double perovskite Sr₂MgWO₆ [No. 87], at p = 20 GPa by DFT (PBE) → ΔV/V -11.04 %